DFT results

At the DFT-PBEsol level, HgSbP (No. 156) shows a formation energy of 0.08 eV per atom.

At the DFT-HSE06 level, substitutional Pb on the Al site (Pb_{Al}) (next to 4 P) in Al4P3As (No. 25) (1-in-16 replacement) (remark: doubtful: the run may have ended in a false, metastable or unconverged electronic or spin state) shows a theoretical widest gap near the Fermi level of 1.321 eV, a theoretical gap between filled and empty levels of 0.000 eV, a net spin moment of the cell of 0.500 μB and a largest spin moment on one atom of 0.060 μB.